Q: What does PBEsol on HSE06 geometries give for a vacant Ga site in GaAs (charge q = -1, electron spin 1, symmetry ≈ C_3v) (remark: probably depends on the cell's size)?
A: The spin population summed over all As atoms is 1.65 electrons and the spin population summed over all Ga atoms is 0.35 electrons.